crystal  case  method  remark  spectral width of the emission at T = 0 K (e⁻ capture, initial q = 0) [eV]
m-HfO₂  substitutional nitrogen impurity at the oxygen site, on the O site with 3 Hf neighbours at a mean 2.08 Å, net spin 1 μB at charge 0 and 0 μB at charge -1, in a metastable form at charge -1  HSE06  one charge is never the lowest (negative U); such values missed their lab check  0.53